Simulation summary

With SevenNet-l3i5 (machine-learned potential), we obtain for the Mg-Co-Ga compound Mg₂Co₃Ga in No. 166 (-1% biaxial strain parallel to (0001)) a lowest q = 0 optical phonon frequency ν_opt (minus sign if imaginary) of 97.63 cm-1.